Calculated properties

According to PET-MAD-S 1.6 (machine-learned potential), NaAgCd₂In₂S₆ in Pm, #6 has a shear modulus (Hill average) of 10.41 GPa, a Young's modulus (Hill average) of 29.17 GPa, a Poisson's ratio (Hill average) of 0.401, a longitudinal speed of sound in a polycrystal of 3.874 km/s, a transverse speed of sound in a polycrystal of 1.573 km/s and an elastic Debye temperature of 179.9 K.
According to MACE-MPA-0 (machine-learned potential), Fe₂Co₃Ni₂ in C2/m, #12 has a shear modulus (Hill average) of 79.52 GPa, a Young's modulus (Hill average) of 207.0 GPa, a Poisson's ratio (Hill average) of 0.302, a longitudinal speed of sound in a polycrystal of 5.718 km/s, a transverse speed of sound in a polycrystal of 3.048 km/s and an elastic Debye temperature of 452.5 K.